Crystal & Symmetry & Theory & Lowest ω$_{opt}$(Γ) (< 0 if imaginary) [cm-1] \\
\hline
Sc3In2AlN6 & Cm & SevenNet-l3i5+D3(BJ) (machine-learned potential) & 100.7 \\
InB$_{2}$N$_{2}$P & Cm & LDA & -73.42 \\